Calculated properties

| Formula | Space group | System | Functional | On-site force constant of Ca (softest direction) [eV/Å²] | On-site force constant of Ca (intermediate direction) [eV/Å²] | On-site force constant of Ca (stiffest direction) [eV/Å²] |
|---|---|---|---|---|---|---|
| ZnInGaO$_{4}$ | No. 160 | Ca dopant on an In site, ordered structure, -1 charge state | DFT-PBEsol | 5.6 | 12.0 | 12.2 |